Calculated properties

[DFT (r2SCAN)] Ca2HfNbN4 (P2/m): N(EF) = 0.22 per eV per atom